First-principles data

formula & space group & case & functional & calculated band gap [eV] \\
\hline
Mo4AuGeC2 & P-6m2 & - & HSE12s & 0.00 \\
La$_3$AsS$_3$ & P2$_1$/m, monoclinic & - & PBEsol & 0.16 \\
CS2 & Cmce & at 0.5 GPa & HSE06+D3 & 4.01 \\
Na$_5$InF$_8$ & C2/m, monoclinic & - & LDA & 4.26 \\
Cd$_4$ZnS$_5$ & R3m, rhombohedral & - & PBEsol & 1.07 \\
MgGa & C2/m, monoclinic & - & PBEsol & 0.00 \\
Co$_2$AlGa$_2$ & P$\bar{3}$m1, trigonal & - & MS0 & 0.00 \\
Cd$_2$Pb$_3$S$_3$Se$_2$ & R$\bar{3}$m, rhombohedral & - & MS2 & 0.94 \\
CoFe5 & Amm2 & - & HSE06 & 0.00 \\
Nb6AlGa & P-4m2 & - & PBEsol+DMFT & 0.00 \\
ordered Zn$_{0.5}$Cd$_{0.5}$S$_{0.25}$Se$_{0.25}$Te$_{0.5}$ & #38 & biaxially strained by -0.8% in the (001) plane & PBEsol+D3(BJ) & 0.61 \\
ScB$_6$As$_7$ & R3, rhombohedral & at the lattice parameters of AlB$_6$As$_7$ & GW (G₀W₀@HSE06) & 1.90 \\
PbZrO$_3$ & P4mm, tetragonal & at the lattice parameters of PbSnO$_3$ & HSE06@PBE & 3.20 \\
Ti$_4$VIn$_3$ & I4/mmm, tetragonal & - & optB88-vdW & 0.00 \\
Ge$_2$H$_2$Cl$_4$ & P2$_1$/c, monoclinic & - & HISS+SOC & 6.01 \\
CaRh$_3$Sn$_2$ & P6/mmm, hexagonal & - & optB88-vdW & 0.00 \\
Hg$_2$Ge$_2$SeS & Pmm2, orthorhombic & - & SCAN+rVV10 & 0.00 \\
TiSnO$_4$ & I$\bar{4}$m2, tetragonal & - & GW (G₀W₀@r2SCAN) & 4.16 \\
PbCu$_2$GeO$_4$ & I222, orthorhombic & - & LDA+U & 1.04 \\
FeRh$_2$S$_4$ & P$\bar{1}$, triclinic & under uniaxial strain of +2% in the [001] direction & HSE06 & 0.00 \\
InBi & P4/nmm, tetragonal & (100) in-plane biaxial strain of +4.5% & r²SCAN & 0.00 \\
AuInGeSe$_4$ & I$\bar{4}$, tetragonal & at the lattice parameters of AgInGeSe$_4$ & r2SCAN50 & 3.64 \\
SrAu$_2$In$_2$ & P4/nmm, tetragonal & - & r²SCAN & 0.00 \\
SrIn$_2$SnO$_6$ & R$\bar{3}$, rhombohedral & - & HLE17 & 3.23 \\